Cu2AuIn in F-43m, at 8 GPa by PBEsol+D3(BJ) → calculated bandgap energy 0.00 eV
TaMoN2 in R-3m, #166 by AM05 → calculated bandgap energy 0.00 eV